Crystal	Symmetry	System	Method	Remark	Result
monoclinic hafnium dioxide	-	S_O–Nb_Hf, Q = -1, S = 1, O site, CN 3, avg. d(O–Hf) = 2.08 Å, ~C1	PBEsol on HSE06 geometries	-	net spin on all the Hf atoms 0.22 electrons; net spin on all the Nb atoms 1.26 electrons; net spin on all the O atoms 0.46 electrons; net spin on all the S atoms 0.06 electrons
nitrided SiO2 on 4H-SiC(11-20)	-	interstitial H (charge -1; 3.5 Å into the amorphous SiO2 from the interface; nearest its centre are H at 0.0 Å, Si at 1.5 Å and O at 2.2 Å) in a stack	PBEsol on HSE06 geometries	atoms' shifts narrowly missed their lab check; one small model of the interface	initial-state O 1s binding-energy shift caused by the defect (one atom 3.2 Å from the defect's centre, the lower in value of 2 sorts there) -1.72 eV; initial-state O 1s binding-energy shift caused by the defect (one atom 3.2 Å from the defect's centre, the higher in value of 2 sorts there) -0.81 eV; initial-state O 1s binding-energy shift caused by the defect (one atom 3.3 Å from the defect's centre) -0.59 eV; initial-state O 1s binding-energy shift caused by the defect (one atom 3.4 Å from the defect's centre) -0.37 eV; initial-state O 1s binding-energy shift caused by the defect (one atom 3.5 Å from the defect's centre) -0.49 eV; initial-state Si 2p binding-energy shift caused by the defect (one atom 3.6 Å from the defect's centre) -0.61 eV
Ru monomer on monolayer MoTe2	-	adsorption only, no surface reaction	r2SCAN+rVV10	this method missed its lab check; an atom lies within the surface	binding energy against the free atom (positive if bound) 4.13 eV
InN (P63mc) with Se on 1.39% of the N sites (4.5×10²⁰ cm⁻³)	-	periodic array of neutral dopants, at the undoped r2SCAN lattice, no spin-orbit coupling	LAK on r2SCAN geometries	the same calculation in HSE06 missed its lab check	Fermi level above the valence band edge 1.532 eV; rise of the absorption edge 1.289 eV; optical effective mass of the electrons 0.326 m_e; unscreened plasma energy 1.37 eV
MoCl5 + PH3 → Mo(PH2)Cl4 + HCl (gas-phase protonolysis)	-	-	transition-state theory with Eckart tunneling on PW6B95-D3(BJ)//ωB97X-D3(BJ)	the same calculation in ωB97M-V missed its lab check on rates	log10 of the rate constant in cm³ molecule⁻¹ s⁻¹ (100 °C, high-pressure limit) -21.6; log10 of the rate constant in cm³ molecule⁻¹ s⁻¹ (200 °C, high-pressure limit) -20.0; log10 of the rate constant in cm³ molecule⁻¹ s⁻¹ (300 °C, high-pressure limit) -18.9; log10 of the rate constant in cm³ molecule⁻¹ s⁻¹ (400 °C, high-pressure limit) -18.1
β-ZrF4(100) slab with one ZrF4 unit added	-	ligand transfer F* + AlCl(CH3)2 → Cl* + AlF(CH3)2, which hands Cl to the added Zr atom (originally bonded to 6 F; already with 1 Cl in place of as many F), A = 1.54 nm² per surface cell	rev-vdW-DF2//r2SCAN+rVV10	not checked against measurements	energy of the most strongly bound state found (relative to the separated reactants) -1.46 eV; reaction energy (from the most strongly bound state found to the separated products) 1.72 eV
amorphous In-Ga-Zn oxide (In:Ga:Zn = 3:1:1)	-	hydroxyl's O at interstitial H (charge -1; with two electrons trapped on metals)	LAK on r2SCAN geometries	such values missed their lab check; a learned potential made the glass; most sites may ionize in a larger cell; some sites aren't minima in HSE06; most sites include a lasting rearrangement of the glass; most sites are probably less stable than at charge +1	size of the quadrupole coupling C_Q of ¹⁷O (mean over the 4 sites where it's bonded to 1 In and 2 Zn) 4.55 MHz
molybdenum monocarbide	P-6m2	potassium diffusion by exchange with a vacancy, occupying the Mo lattice site, associated with a missing Mo atom	r2SCAN	-	Bader charge of K (at the transition state) 0.60 e; magnetic moment of K (at the transition state) 0 μB; relaxation volume (at the transition state) 10.8 Å³; shortest K-C distance (at the transition state) 2.42 Å; shortest K-Mo distance (at the transition state) 2.92 Å
β-Si3N4(0001) at surface densities of 6.0 Cl nm⁻² and 6.0 NH nm⁻²	-	etch step (*N)2(*NH)SiCl + HF(g) + HF(g) → (*N)(*NH)SiClF + *NH + HF(g) (HF breaking the Si-N back bond (to *N), with a second HF as the proton's relay), 1.50 nm² slab model	rev-vdW-DF2//r2SCAN+rVV10	not checked against measurements; a better way to the gas may need less	desorption energy of the gaseous product 0.21 eV
aluminium	Fm-3m	La solute	optB86b-vdW on r2SCAN geometries	the same calculation in r2SCAN missed its lab check on differences between solutes	equilibrium activation energy of diffusion by vacancies, from its most stable site 0.50 eV
silicon monovacancy near the interface of SiO2 with the (111) face of silicon	-	site with 4 bonded Si neighbours, 4.0 Å into Si from interface 1	HSE06	one site in one model; this method missed its lab check	isotropic Si-29 hyperfine coupling of the atom with the most spin (charge state -1) -411.8 MHz
amorphous In-Ga-O with In:Ga = 2:1	-	Ga atom (with a share of the trapped electrons; neighbours O at 1.88, 1.92 and 1.96 Å; nearest metal In at 2.77 Å; 1.6 Å from the defect) at an O vacancy (charge 0; the missing O was bonded to 2 In and 1 Ga; nearest metals Ga at 1.6 Å, In at 2.0 Å, In at 2.6 Å, In at 3.1 Å and In at 3.4 Å)	HSE06 on r2SCAN geometries	such values missed their lab check; a learned potential made the glass	quadrupole coupling C_Q of ⁷¹Ga -16.6 MHz; field-gradient asymmetry η 0.66
bare (110)-oriented Mo	-	band of the W-F stretch of F bonded to W (one mode per cell) at the reacting site before the step WF5* → WF4* + F* (earlier: WF6 dissociates at its bond to F), A_cell = 1.1 nm²	r2SCAN+rVV10	such values missed their lab check in r2SCAN+rVV10	harmonic wavenumber 620 cm-1
nickel replacing one titanium atom 1.3 Å below the silicon-terminated (021) face of C49-TiSi2	-	axes a < c < b, Ni relaxes off the site	rev-vdW-DF2	the real surface would probably be partly covered by its own adatoms	height of Ni above the clean surface's top atoms -0.56 Å; displacement of Ni from the lattice site 1.07 Å; distance from Ni to the nearest Si 2.26 Å; Bader charge of Ni -0.38 e; largest displacement of a host atom 1.00 Å
a-In–Ga–Zn–O with cation ratio In:Ga:Zn = 1:1:2	-	O atom (bonded to 2 Ga and 1 Zn; 3.18 Å from the defect) at an O vacancy holding one H (charge +1; as H on metal; the missing O was bonded to 2 Ga and 1 Zn; nearest metals Ga at 1.7 Å, Zn at 2.1 Å, Ga at 2.4 Å, Zn at 3.5 Å and Zn at 3.6 Å)	HSE06 on r2SCAN geometries	such values missed their lab check; a learned potential made the glass	quadrupole coupling C_Q of ¹⁷O 5.65 MHz
initially bare rutile GeO2(110), after replacing 5.6 O per nm² by 2 Cl each	-	1.07 nm² cell	r2SCAN+rVV10	a rebuilt layer, which a real surface needn't reach; sensitive to the slab's thickness	mean Bader charge before the modification (lifted surface Ge bonded to 3 Cl of the added atoms) 2.54 e; mean Bader charge after the modification (lifted surface Ge bonded to 3 Cl of the added atoms) 2.12 e; mean length of the intact back bonds to O before the modification (lifted surface Ge bonded to 3 Cl of the added atoms) 1.911 Å; mean length of the intact back bonds to O after the modification (lifted surface Ge bonded to 3 Cl of the added atoms) 1.746 Å